First-principles data

crystal	space group	system	theory	remark	mean change in bond length on relaxing from the ideal cut [%]	largest distance between nuclei across the wire [Å]
OsAl	Pm3̄m	freestanding NW (wire axis ∥ [111], D = 0.96 nm), 28-atom Al₁₄Os₁₄ repeat unit	r²SCAN	magnetic here, unlike the bulk, perhaps spuriously	-0.7	8.8